- InGaZnO₄ with an amorphous structure, O atom (bonded to 2 In and 1 Ga; to 2 In, 1 Ga and 1 Zn without the defect; 2.77 Å from the defect) at interstitial H (charge +1; as a hydroxyl; nearest metals Ga at 2.5 Å, In at 2.6 Å, In at 2.7 Å, In at 2.9 Å and Ga at 2.9 Å): LAK on r2SCAN geometries (remark: such values missed their lab check; a learned potential made the glass; includes a lasting rearrangement of the glass) quadrupole coupling C_Q of ¹⁷O 4.04 MHz